First-principles data

| crystal | symmetry | system | method | remark | result |
|---|---|---|---|---|---|
| anatase TiO2 with 1 Be for Ti and 1 O vacancy in 16 formula units | - | lowest arrangement found, stress-free, space group P1, the ideal anatase cell's axes a ≤ b | PBEsol on r²SCAN+rVV10 geometries | not checked against measurements | mean Born effective charge Z*aa of O -3.12 e; mean oxygen dynamical effective charge along the b axis -3.02 e; site-averaged BEC of O along c -2.71 e |
| isolated Al⁰–Pt⁰ atom pair | - | lowest electronic state found, interaction energy divided by the bare nuclear Coulomb repulsion | scalar-relativistic r²SCAN | not checked against measurements; lacks spin-orbit coupling, which matters here | screening function at an interatomic distance of 1.5 Å 0.000771; screening function at an interatomic distance of 1.6 Å 0.000297; screening function at an interatomic distance of 1.8 Å -0.000283; screening function at an interatomic distance of 2 Å -0.000555 |
| the gas-phase ion-pair formation e⁻ + As(iPr)Cl2 → AsCl2⁻ + iPr⁺ + e⁻ | - | - | B2GP-PLYP-D3(BJ)//ωB97X-D3(BJ) | not checked against measurements; a ground state's spin is unsure | thermochemical threshold at 0 K 8.13 eV |
| mixed Cl/F-terminated Si(111), made from the one-Cl-per-top-Si-atom surface by replacing 2.6 Cl per nm² with F | - | 1.15 nm² supercell | r²SCAN+rVV10 | this method missed its lab check on level shifts | valence band edge of the top half of the slab, referenced to the vacuum level -6.13 eV; lowest empty level of the top half of the slab, measured from vacuum -4.94 eV |
| the aqueous equilibrium [AsO2(OH)2]⁻ + C2H2O4 ⇌ [As(C2O4)(OH)4]⁻ | - | ligand, in any protonation state: oxalate | r²SCAN-D4/SMD//B3LYP-D4 with no outer waters | not checked against measurements, and ωB97M-V/SMD's mean absolute error on binding constants is 8.1 log units | log10(Keq) at T = 25 °C 6.8 |
| fluorinated (111) surface of cubic bixbyite In2O3, 3.4 F atoms/nm² | - | reaction In(acac)2* + F* → In vacancy + InF(acac)2(g) at a top In atom (originally bonded to 3 O and 3 F), 1.78 nm² supercell | rev-vdW-DF2//r²SCAN+rVV10 | not checked against measurements; a state may be metastable | etch product desorption energy 4.23 eV |
| gaseous InH3(NMe3) | - | name: trihydrido(trimethylamine)indium | ωB97M-V//ωB97X-D3(BJ) | not checked against measurements; the ion is at best metastable; a dipole-bound anion wouldn't show in this basis | adiabatic EA (anion relaxes to weakly associated fragments) -0.25 eV |
| N-for-O substitution in amorphous In-Ga oxide with 3 In to every 1 Ga | - | charge -1, as a nitride ion, with N bonded to Ga at 1.89 Å, Ga at 1.94 Å, In at 2.13 Å, In at 2.18 Å | r2SCAN | a learned potential made the glass | maximum harmonic wavenumber ν̃_max of the defect atoms, host held fixed 723 cm^-1; Bader partial charge on that nitrogen -1.58 e |
| hydroxylated m-ZrO2(-111) slab carrying 4.5 bridging OH per nm² | - | reaction [C6H6N]* + Ru(EtCp)2 → EtCp* + [C6H6N]Ru(EtCp)* (Ru(EtCp)2 = bis(ethylcyclopentadienyl)ruthenium) at a full inhibitor layer of aniline (bound by aniline + OH* → C6H6N* + H2O; 2.3 per nm²), surface cell area 1.33 nm², p = 10 Pa | transition-state theory on ωB97M-V//r²SCAN+rVV10 | not checked against measurements; from a constrained structure, not a true saddle; with estimated vibrations | log10(k/s⁻¹) from the adsorbed state at 250 °C -8.6 |
| rhombohedral perovskite lanthanum aluminate | - | (H_i–V_O) defect complex, charge +1, C2 symmetry, local vibrational mode: the 2nd highest of 3 | RPBE at r²SCAN's lattice | the H fills the vacancy | vibrational wavenumber in the harmonic approximation using a cell with 80 sites and a single k point 1007 cm^-1 |
| quartz (silica) | No. 154 | (V_Si–S_O) defect complex, charge +2, atom: O with 3 Si at 1.77 to 1.82 Å, 1.8 Å from the defect | HSE06 ΔSCF on r²SCAN geometries | such values missed their lab check; an unsure alignment | O 1s XPS chemical shift relative to the defect-free host 3.51 eV |
| alpha-aluminum fluoride | No. 167 | Li_i center, atoms exchanged with reservoirs of the pure elements | rev-vdW-DF2 with HSE06 band edges | a lower state may be missing; not checked against measurements | defect formation energy E^f for a mid-gap Fermi level -2.49 eV; preferred defect charge q with the electron chemical potential at mid-gap 1 e |
| polar orthorhombic Hf0.25Zr0.75O2 (S.G. 29, Pca21), 3.12% O site vacancies, uncompensated | - | 0 GPa, Zr24Hf8O62 quasirandom supercell, single configuration, single domain, 1-axis on the long axis, 3-axis on the polarization vector as defined from cubic fluorite | HSE06 | not checked against measurements | elastic modulus C44 91 GPa; elastic modulus C55 85 GPa; elastic modulus C66 126 GPa |
| nitrogen at the coincidence-lattice interface of rhodium (111) with the oxygen-terminated (0001) face of α-quartz SiO2 | - | lowest-energy interstitial site, 1 solute per 0.81 nm², 13:4 surface-cell coincidence, twist 13.9°, SiO2 strain -1.5% and -1.5% | r2SCAN | not checked against measurements; an idealized interface, with no sites tried inside the SiO2 | ΔE_seg from a bulk Rh interstitial site (negative = attractive) -0.96 eV |
| As-substituted 2H-WSe2 (P63/mmc, 6.25% of the Se sublattice, 2.0×10²¹ dopants/cm³) | - | bulk layered material, ordered neutral dopants, lattice constants fixed at pristine r2SCAN+rVV10 values, SOC neglected | HSE06 on r²SCAN+rVV10 geometries | not checked against measurements | energy of the conduction valley at 0.25 of the way from K to H relative to the band edge (undoped host) 0.259 eV; change on doping in the energy of the conduction valley at 0.25 of the way from K to H relative to the band edge -0.023 eV; depth of the valence valley at K below the valence band edge (undoped host) 0.192 eV; change on doping in the depth of the valence valley at K below the valence band edge 0.159 eV |
| reaction Ru(EtCp)* + H* → Ru* + EtCpH* on Ru(0001) | - | EtCpH: 1-ethylcyclopentadiene | harmonic transition-state theory on optB88-vdW//rev-vdW-DF2 | the same calculation in rev-vdW-DF2 missed its lab check on barriers; the saddle has no imaginary mode on a rigid slab; the saddle is only one stage's, and another may be higher; DFT didn't follow the whole path | log10 of the forward reaction rate per site in s⁻¹ at unit coverages and 200 °C -6.4; log10 of the forward reaction rate per site in s⁻¹ at unit coverages and 300 °C -3.3; log10 of the forward reaction rate per site in s⁻¹ at unit coverages and 400 °C -1.2; lg(k_rev/s⁻¹) at 300 °C, site-normalised, unit coverages 5.3 |
| gas-phase dissociation As(OMe)2 → As(OMe) + OCH3 | - | - | r²SCAN-D4//ωB97X-D3(BJ) | not checked against measurements | ΔE_diss(0 K) 2.87 eV |
| a free-standing (001) film of 6 cation layers cut from monoclinic (P21/c) HfO2 | - | with 2 H2O taken up on each face per 26 Å² cell | one-shot HSE06 on r²SCAN+rVV10 orbitals and geometries | not checked against measurements | total energy referenced to the bulk monoclinic (P21/c) crystal and isolated H2O molecules at T = 0 K 10.3 meV per cation |
| diplatinum silicide | No. 139 | randomly distributed Si vacancies, concentration 18% on the silicon sublattice, 6.1 per 100 sites overall | PBEsol | even the perfect host changes shape in PBEsol, so it may not keep this structure | shortest Si–Si distance 3.74 Å; minimum Si–Pt nearest-neighbor distance 2.35 Å; shortest Pt–Pt distance 2.59 Å |
| a-InGaZnO4 cooled at a rate of 270 × 10¹² K/s | - | In atom (neighbours O at 2.02, 2.03, 2.04 and 2.06 Å; nearest metal In at 3.14 Å; 2.27 Å from the defect) at an O vacancy (charge +2; the missing O was bonded to 2 In, 1 Ga and 1 Zn; nearest metals In at 2.3 Å, Zn at 2.5 Å, In at 3.0 Å, Ga at 3.3 Å and Ga at 3.4 Å) | r²SCAN ΔSCF | not checked against measurements; a learned potential made the glass; includes a lasting rearrangement of the glass; without the cell's charged background, about 0.2 eV higher per unit of positive charge | ΔBE(In 3d) relative to the In mean in the defect-free film 0.63 eV |
| dissociation of C2H5* into C2H4* and H* on the Al-terminated θ-CuAl2(001) surface precovered with 10.9 O atoms/nm² | - | supercell area of 1.46 nm² | rev-vdW-DF2 | this method missed its lab check on clean surfaces' barriers; the layer has a lower arrangement that the search missed; the surface itself rearranges; may include a further rebuilding of the surface | ETS(covered) − ETS(clean), both relative to the gas phase -0.30 eV |
| hafnium | No. 194 | (0001) intrinsic stacking fault with ...ABABCACA... stacking, 2% in-plane biaxial tension (strain) | r2SCAN | rough | excess volume per unit fault area, ΔV/A 0.12 Å |
| bare W(110) | - | reaction HfCpCl3 → C5H4Cl3Hf* + H* (by C-H scission; HfCpCl3 = trichloro(cyclopentadienyl)hafnium) at a full inhibitor layer of bis(dimethylamino)dimethylsilane (bound by SiMe2(NMe2)2 → SiC4H12N* + C2H6N*; 1.3 per nm²), 1.48 nm² cell | r²SCAN+rVV10 | not checked against measurements; the inhibitors move aside, over an unknown barrier | ETS − E(separated reactants) 0.80 eV; activation energy from the adsorbed state 1.37 eV; ETS(inhibited) − ETS(uninhibited), each at its best site 3.70 eV; energy change of reaction from isolated reactants to adsorbed products -0.11 eV |
| WO2I* → WOI* + O* on the Si-terminated tetragonal WSi2(112) surface | - | - | harmonic transition-state theory on rev-vdW-DF2 | this method missed its lab check on barriers; the saddle has no imaginary mode on a rigid slab | log10 of the forward rate coefficient in s⁻¹ at 200 °C 0.4; log10 of the forward rate coefficient in s⁻¹ at 300 °C 2.6; log10 of the forward rate coefficient in s⁻¹ at 400 °C 4.1 |
| clean silicon (001) 2×1 surface with one carbon atom in the nearest like top-layer site not bonded to the site | - | reaction AsH3(g) → AsH2* + H* (dissociative adsorption) at the two atoms of one dimer (bare Si and bare Si), 2.36 nm² supercell | transition-state theory on rev-vdW-DF2//r²SCAN+rVV10 | r2SCAN+rVV10 missed its lab check on barriers | log10(rate/s⁻¹) per free site from the gas at 1 Torr, 400 °C 4.0; log10(rate/s⁻¹) per free site from the gas at 1 Torr, 600 °C 3.7; log10(rate/s⁻¹) per free site from the gas at 1 Torr, 800 °C 3.5; log10(rate/s⁻¹) per free site from the gas at 1 Torr, 1000 °C 3.4; log10 of the surface reaction rate constant in s⁻¹, starting from the adsorbed state, at 400 °C 8.9; log10 of the surface reaction rate constant in s⁻¹, starting from the adsorbed state, at 600 °C 9.8 |
| polar orthorhombic (Pca21) HfO2 with Sr on 6.25% of the cation sites and compensating vacancies on 3.12% of the O sites | - | stress-free, one SQS (Hf30Sr2O62), homogeneous switching, polar layers become spacers and spacers become polar | LDA | the same calculation in r2SCAN+rVV10 missed its lab check; real films switch at far lower fields | intrinsic switching field from the maximum slope of the energy path, forward 8.1 MV/cm; intrinsic coercive field from the maximum slope of the switching path, backward 3.8 MV/cm |
| amorphous 10:1:1 indium-gallium-zinc oxide | - | In atom (bonded to 6 O; to 5 O without the defect; 3.04 Å from the defect) at an O vacancy (charge 0; the missing O was bonded to 3 In; nearest metals In at 1.8 Å, In at 1.8 Å, In at 3.0 Å, In at 3.2 Å and In at 3.5 Å) | r2SCAN | such values missed their lab check, which had only other elements; a learned potential made the glass; the sign means little, as η is near 1 | ¹¹⁵In quadrupolar coupling constant C_Q -312 MHz; η (EFG) 1 |
| C-doped Σ13 (510)[001] symmetric tilt grain boundary in bcc Mo | - | 0.76 nm² per solute atom | r2SCAN | this method missed its lab check | lowest segregation energy, referenced to an interstitial site in bulk Mo (negative values favour segregation) -2.65 eV |
| the aqueous cleavage of the Zn-O bond of Zn(OH)(H2O)2-OIn(OH)2(H2O) (a cluster model of an oxide of In, Ga, Zn or Sn, such as IGZO or ITO) by HF with H3O⁺ | - | 3 further explicit waters, etchant at 1 mol/L, its parts already together, a path on which the metal first binds the new group | r²SCAN-D4/SMD//B3LYP-D4 | this method missed its lab check; the metal has fewer neighbors than in many solids, so may react far more easily than its film; the metal may hold too few waters; ωB97M-V's barriers on metals are below measured ones; forms with a further bridge, which can be much lower, were left out | effective activation Gibbs energy at 25 °C (maximum rise above the lowest preceding minimum, reactants included) 43.5 kJ mol⁻¹; log10 k (Eyring, per bond, k in s⁻¹, 25 °C, 1 M preassociated etchant) 5.2 |
| gaseous Ni(allyl)2 | - | name: bis(allyl)nickel | ωB97M-V//ωB97X-D3(BJ) | - | positive-ion energy change on relaxing from the neutral's geometry -0.06 eV |
| SeOBr2 → SeBr2 + O (gas phase) | - | - | PBE0-D3(BJ)//ωB97X-D3(BJ) | not checked against measurements | ΔE_diss(0 K) 3.52 eV |
| gas-phase dissociative electron attachment e⁻ + Mn(MeCp)(CO) → Mn(CO) + MeCp⁻ | - | - | PBE0-D3(BJ)//ωB97X-D3(BJ) | not checked against measurements; a ligand is only loosely held, with no true bond | thermochemical threshold at 0 K 1.72 eV |